Task: estimate the MACE-MPA-0 (machine-learned potential) result for WTaCuAl₅ (space group P4/mmm) (remark: without LO-TO splitting).
Answer: highest zone-center phonon frequency 328 cm⁻¹

Q: What does GFN1-xTB (tight binding) give for titanium nitride (+2.4% uniaxial strain along [111], other dimensions held) (remark: without LO-TO splitting)?
A: The highest zone-center phonon frequency is 265 cm⁻¹.

Task: estimate the AM05 result for rutile tin dioxide (+1% uniaxial strain along [001], other dimensions held) (remark: without LO-TO splitting).
Answer: highest zone-center phonon frequency 710 cm⁻¹
Experiment gives unstrained SnO2 (rutile, P42/mnm) a highest zone-centre phonon of 776 cm⁻¹ (single crystal, B2g, Raman).

Task: estimate the GGA-PBEsol result for RuMg (space group P-6m2) (remark: without LO-TO splitting).
Answer: highest zone-center phonon frequency 328 cm⁻¹

Task: estimate the GGA-PBEsol result for GaBPSb (space group P3m1) (remark: without LO-TO splitting).
Answer: highest zone-center phonon frequency 669 cm⁻¹

Q: What does GGA-PBEsol give for ScGaAl₂N₄ (space group P-42m) (remark: without LO-TO splitting)?
A: The highest zone-center phonon frequency is 699 cm⁻¹.

Q: What does PBE+D3 give for AuGa₂ (space group Fm-3m) (at 10 GPa) (remark: without LO-TO splitting)?
A: The highest zone-center phonon frequency is 185 cm⁻¹.

Q: What does LDA give for LiPdIn₂ (space group Fm-3m) (remark: without LO-TO splitting)?
A: The highest zone-center phonon frequency is 320 cm⁻¹.